| formula | symmetry | system | method | remark | segregation energy (on the site nearest the fault plane, negative if bound) [eV] |
|---|---|---|---|---|---|
| cubic Rh | No. 225 | substitutional Ta on the Rh site at the (111) intrinsic stacking fault | RPBE on r²SCAN geometries | not checked against measurements | -0.152 |